Calculated properties

Compound & Space group & Case & Functional & Result \\
\hline
SrPbSb2 & No. 123 & wavelength: 532, thickness: 10 & DFT-PBEsol & chroma √(a*² + b*²) 6; flat-surface solar absorptance 24 %; daylight transmittance at a film thickness of 10 nm 23 %; bandwidth of hyperbolic dispersion 0.00 eV; ΔR between polarizations at 532 nm 3 points \\
HP-LaPtSn & - & wavelength: 633, thickness: 10 & DFT-r2SCAN & chroma √(a*² + b*²) 6; flat-surface solar absorptance 47 %; daylight transmittance at a film thickness of 10 nm 24 %; bandwidth of hyperbolic dispersion 0.00 eV; ΔR between polarizations at 633 nm 16 points \\